According to GGA-PBE, AgTe$_{3}$ [Im$\bar{3}$m] (+1.5% uniaxial strain along [111], other dimensions held) has an energy relative to the unstrained structure of 1.450 meV per atom and a stress along the uniaxial loading direction (positive for tension) of 1.028 GPa.
At the GGA-PBE level, AlGaInO$_{6}$Sc [Cm] (-0.75% biaxial strain in the (001) plane) shows an energy relative to the unstrained structure of 1.406 meV per atom and a mean in-plane normal stress in the tension-positive convention of -2.198 GPa.
At the rigid-ion Morse (force field) level, MgZnSn2O6 [R3] (+2.4% biaxial strain in the (0001) plane) shows an energy relative to the unstrained structure of 13.51 meV per atom and a mean in-plane normal stress in the tension-positive convention of 7.708 GPa.
At the GGA-PBE level, AlGa$_{2}$InO$_{6}$ [Cm] (-1% uniaxial strain along [001]) shows an energy relative to the unstrained structure of 0.812 meV per atom and a stress along the uniaxial loading direction (positive for tension) of -2.112 GPa.
According to CHGNet 0.3.0 (machine-learned potential), CCaNa$_{4}$S [P$\bar{6}$m2] (+1.5% shear strain between [11-20] and [0001]) (remark: doubtful: it relaxed to a cell whose proportions differ from the given one's by over 8%) has an energy relative to the unstrained structure of 0.239 meV per atom and a τ$_{shear}$ of 0.212 GPa.
At the PBE+D4 level, hexagonal AsRb$_{3}$ (+1% biaxial strain in the (0001) plane) shows an energy relative to the unstrained structure of 0.831 meV per atom and a mean in-plane normal stress in the tension-positive convention of 0.260 GPa.
At the Tersoff (force field) level, GeSi4 [R3m] (+2.25% shear strain between [11-20] and [1-100]) shows an energy relative to the unstrained structure of 1.897 meV per atom and a τ$_{shear}$ of 1.314 GPa.
At the MACE-MPA-0 (machine-learned potential) level, In6PAs4Sb [R3] (+0.5% uniaxial strain along [1-100]) shows an energy relative to the unstrained structure of 0.127 meV per atom and a stress along the uniaxial loading direction (positive for tension) of 0.270 GPa.